Calculations on the surface reaction cyclo[C(CHC)CH(O)CHCCH](a) → CHCCHCH(O)CCHC(a) on the Rh(100) facet with harmonic transition-state theory on rev-vdW-DF2 (remark: this method missed its lab check on barriers) yield a log₁₀ of the forward rate constant k_f (s⁻¹) at 200 °C of 5.4, a log₁₀ of the forward rate constant k_f (s⁻¹) at 300 °C of 6.8, a log₁₀ of the forward rate constant k_f (s⁻¹) at 400 °C of 7.8 and a log10(k_rev/s⁻¹) at 300 °C of 2.6. Calculations on the reaction AlH2(EtCp)* → AlH2* + (EtCp)* on Al/Co-terminated CoAl(110) with harmonic transition-state theory on r2SCAN+rVV10//rev-vdW-DF2 (remark: the same calculation in rev-vdW-DF2 missed its lab check on barriers; an adsorbate's ring lies on the surface, and has nearly left its metal; the saddle has no imaginary mode on a rigid slab; the energy of spin polarization is rev-vdW-DF2's; the slab's lower magnetic state isn't used) yield a log₁₀ of the forward rate constant k_f (s⁻¹) at 200 °C of 5.5, a log₁₀ of the forward rate constant k_f (s⁻¹) at 300 °C of 6.9 and a log₁₀ of the forward rate constant k_f (s⁻¹) at 400 °C of 7.8.